DFT results

SevenNet-0 (machine-learned potential) run on Au5SnSb [P4/mmm] (remark: without LO-TO splitting) finished: ω_max(Γ) = 106 cm⁻¹
PET-OMat-S (machine-learned potential) run on ordered FeNi2Se0.5S1.5 [Cm] (remark: without LO-TO splitting) finished: ω_max(Γ) = 461 cm⁻¹
SevenNet-l3i5 (machine-learned potential) run on Ba2ZrBiO6 [P21/c] (remark: doubtful; without LO-TO splitting) finished: ω_max(Γ) = 670 cm⁻¹
EAM (force field) run on Ti4W5 [I4/mmm] (remark: without LO-TO splitting) finished: ω_max(Γ) = 294 cm⁻¹